{"compound": "reaction MoH2Cp2* + O* → MoH2(Cp)* + cyclo[CH(O)CHCHCHCH]* on Mo(110) precovered with 6.8 O per nm²", "system": "supercell area of 1.75 nm²", "method": "harmonic transition-state theory on rev-vdW-DF2", "remark": "this method missed its lab check on clean surfaces' barriers; the saddle has no imaginary mode on a rigid slab; the barrier may be too low, as DFT didn't follow the whole path; DFT didn't follow the whole path; may be too fast, as any rise to the separated fragments isn't counted", "log10 of the forward rate constant in s⁻¹ at 200 °C, per site at unit coverages": -1.1, "log10 of the forward rate constant in s⁻¹ at 300 °C, per site at unit coverages": 1.4, "log10 of the forward rate constant in s⁻¹ at 400 °C, per site at unit coverages": 3.1}
{"compound": "CH3I* dissociation to CH3* + I* at the (0001) surface of ruthenium", "method": "harmonic transition-state theory on r²SCAN+rVV10//rev-vdW-DF2", "remark": "the same calculation in rev-vdW-DF2 missed its lab check on barriers", "log10(k1/s⁻¹), forward step, T = 200 °C": 9.4, "log10(k1/s⁻¹), forward step, T = 300 °C": 9.9, "log10(k1/s⁻¹), forward step, T = 400 °C": 10.2, "log10 of the reverse rate coefficient in s⁻¹ per surface site at 300 °C, for unit coverages of the reacting species": -8.6, "log10 of the reaction probability per gas-surface collision at 300 °C": 0.0}
{"compound": "decomposition of adsorbed SiI3N(C(CH3)(NCH3))(CH3) to adsorbed N,N'-dimethylacetamidinate and adsorbed SiI3 over Si-terminated NiSi2(111)", "system": "Me-amd: N,N'-dimethylacetamidinate", "method": "harmonic transition-state theory on optB88-vdW//rev-vdW-DF2", "remark": "the same calculation in rev-vdW-DF2 missed its lab check on barriers; a lower, chelated state may have been missed; only an estimate, as no saddle converged", "log10(k1/s⁻¹), forward step, T = 200 °C": 13.0, "log10(k1/s⁻¹), forward step, T = 300 °C": 13.1, "log10(k1/s⁻¹), forward step, T = 400 °C": 13.1}
{"compound": "reaction IrO(MeCp)* → Ir(MeCp)* + O* on Ir(111)", "method": "harmonic transition-state theory on r²SCAN+rVV10//rev-vdW-DF2", "remark": "the same calculation in rev-vdW-DF2 missed its lab check on barriers", "log10(k1/s⁻¹), forward step, T = 200 °C": 8.0, "log10(k1/s⁻¹), forward step, T = 300 °C": 9.1, "log10(k1/s⁻¹), forward step, T = 400 °C": 9.9, "log10 of the reverse rate coefficient in s⁻¹ per surface site at 300 °C, for unit coverages of the reacting species": 5.2}
{"compound": "Mo(NH)Cl2* rearrangement to Mo(HCl)NCl* over Mo/N-terminated β-Mo2N(001)", "method": "harmonic transition-state theory on rev-vdW-DF2", "remark": "this method missed its lab check on barriers; only an estimate, as no saddle converged", "log10(k1/s⁻¹), forward step, T = 200 °C": -7.7, "log10(k1/s⁻¹), forward step, T = 300 °C": -4.0, "log10(k1/s⁻¹), forward step, T = 400 °C": -1.4, "log10(k_−1/s⁻¹), reverse step, T = 300 °C": 10.3}
{"compound": "*Al(C2H5)3Cl → *Al(C2H5)3 + *Cl on the Al/Co-terminated CoAl(110) facet", "method": "harmonic transition-state theory on optB88-vdW//rev-vdW-DF2", "remark": "the same calculation in rev-vdW-DF2 missed its lab check on barriers", "log10(k1/s⁻¹), forward step, T = 200 °C": 11.6, "log10(k1/s⁻¹), forward step, T = 300 °C": 11.7, "log10(k1/s⁻¹), forward step, T = 400 °C": 11.9, "log10 of the reverse rate coefficient in s⁻¹ per surface site at 300 °C, for unit coverages of the reacting species": 5.6}
{"compound": "reaction Rh(MeCp)(chd)* + O* → Rh(MeCp)* + cyclo[CH(O)CHCH2CH2CHCH]* on Rh(211)", "system": "chd: 1,3-cyclohexadiene", "method": "harmonic transition-state theory on RPBE//rev-vdW-DF2", "remark": "the barrier may be too low, as DFT didn't follow the whole path; a lower minimum lies just before the saddle; DFT didn't follow the whole path", "log10 of the forward rate constant in s⁻¹ at 200 °C, per site at unit coverages": -4.3, "log10 of the forward rate constant in s⁻¹ at 300 °C, per site at unit coverages": -1.3, "log10 of the forward rate constant in s⁻¹ at 400 °C, per site at unit coverages": 0.8}
{"compound": "cleavage of hydrogen from surface-bound CHC, with C2 and H both staying adsorbed, on θ-CuAl2(001) terminated by aluminum", "method": "harmonic transition-state theory on optB88-vdW//rev-vdW-DF2", "remark": "the same calculation in rev-vdW-DF2 missed its lab check on barriers; the surface itself rearranges", "log10(k1/s⁻¹), forward step, T = 200 °C": 6.1, "log10(k1/s⁻¹), forward step, T = 300 °C": 7.4, "log10(k1/s⁻¹), forward step, T = 400 °C": 8.3, "log10 of the reverse rate coefficient in s⁻¹ per surface site at 300 °C, for unit coverages of the reacting species": 8.6}
{"compound": "step HCl(ad) + O(ad) → OH(ad) + Cl(ad) on the Ni termination of δ-Ni2Si(100) in the b < a < c cell setting", "method": "harmonic transition-state theory on rev-vdW-DF2", "remark": "this method missed its lab check on barriers", "log10 of the forward rate constant in s⁻¹ at 200 °C, per site at unit coverages": 10.2, "log10 of the forward rate constant in s⁻¹ at 300 °C, per site at unit coverages": 10.5, "log10 of the forward rate constant in s⁻¹ at 400 °C, per site at unit coverages": 10.8, "log10 of the reverse rate coefficient in s⁻¹ per surface site at 300 °C, for unit coverages of the reacting species": 2.1}
{"compound": "reaction Ni(EtCp)* → Ni(cyclo[C(CHCH3)CHCHCHCH])* + H* on Al/Ni-terminated NiAl(110)", "method": "harmonic transition-state theory on r²SCAN+rVV10//rev-vdW-DF2", "remark": "the same calculation in rev-vdW-DF2 missed its lab check on barriers", "log10(k1/s⁻¹), forward step, T = 200 °C": 3.3, "log10(k1/s⁻¹), forward step, T = 300 °C": 5.0, "log10(k1/s⁻¹), forward step, T = 400 °C": 6.2, "log10 of the reverse rate coefficient in s⁻¹ per surface site at 300 °C, for unit coverages of the reacting species": 9.8}
{"compound": "TiCl2(ads) → TiCl(ads) + Cl(ads) on Si-terminated C54-phase TiSi2(111)", "method": "harmonic transition-state theory on r²SCAN+rVV10//rev-vdW-DF2", "remark": "the same calculation in rev-vdW-DF2 missed its lab check on barriers", "log10(k1/s⁻¹), forward step, T = 200 °C": 7.2, "log10(k1/s⁻¹), forward step, T = 300 °C": 8.1, "log10(k1/s⁻¹), forward step, T = 400 °C": 8.8, "log10 of the reverse rate coefficient in s⁻¹ per surface site at 300 °C, for unit coverages of the reacting species": 9.7}
{"compound": "the reaction SiClN(CH3)2* → N(CH3)2* + SiCl* on Si-terminated hexagonal MoSi2(10-11)", "method": "harmonic transition-state theory on optB88-vdW//rev-vdW-DF2", "remark": "the same calculation in rev-vdW-DF2 missed its lab check on barriers; the surface itself rearranges", "log10(k1/s⁻¹), forward step, T = 200 °C": 9.5, "log10(k1/s⁻¹), forward step, T = 300 °C": 10.2, "log10(k1/s⁻¹), forward step, T = 400 °C": 10.7, "log10 of the reverse rate coefficient in s⁻¹ per surface site at 300 °C, for unit coverages of the reacting species": 9.4}
{"compound": "CoSi2(111) surface reaction SiH3N(C(CH3)(NCH(CH3)2))(CH(CH3)2) → iPr-amd + SiH3 (Si termination, all species adsorbed)", "system": "iPr-amd: N,N'-diisopropylacetamidinate", "method": "harmonic transition-state theory on optB88-vdW//rev-vdW-DF2", "remark": "the same calculation in rev-vdW-DF2 missed its lab check on barriers", "log10(k1/s⁻¹), forward step, T = 200 °C": 4.7, "log10(k1/s⁻¹), forward step, T = 300 °C": 6.1, "log10(k1/s⁻¹), forward step, T = 400 °C": 7.1, "log10 of the reverse rate coefficient in s⁻¹ per surface site at 300 °C, for unit coverages of the reacting species": -1.8, "log10 of the reaction probability per gas-surface collision at 300 °C": -4.0}
{"compound": "the reaction Al(CH3CH(CH3)O)I2* → Al(CH3CH(CH3)O)I* + I* on Al-terminated γ-TiAl(110)", "method": "harmonic transition-state theory on r²SCAN+rVV10//rev-vdW-DF2", "remark": "the same calculation in rev-vdW-DF2 missed its lab check on barriers; the slab's lower magnetic state isn't used", "log10(k1/s⁻¹), forward step, T = 200 °C": 11.1, "log10(k1/s⁻¹), forward step, T = 300 °C": 11.4, "log10(k1/s⁻¹), forward step, T = 400 °C": 11.5, "log10 of the reverse rate coefficient in s⁻¹ per surface site at 300 °C, for unit coverages of the reacting species": 12.7, "log10 of the reaction probability per gas-surface collision at 300 °C": 0.0}
{"compound": "reaction Al(Me-amd)(CH3)* → Al(Me-amd)* + CH3* on Co(0001)", "system": "Me-amd: N,N'-dimethylacetamidinate", "method": "harmonic transition-state theory on RPBE//rev-vdW-DF2", "log10(k1/s⁻¹), forward step, T = 200 °C": -13.7, "log10(k1/s⁻¹), forward step, T = 300 °C": -9.6, "log10(k1/s⁻¹), forward step, T = 400 °C": -6.7, "log10 of the reverse rate coefficient in s⁻¹ per surface site at 300 °C, for unit coverages of the reacting species": -15.0}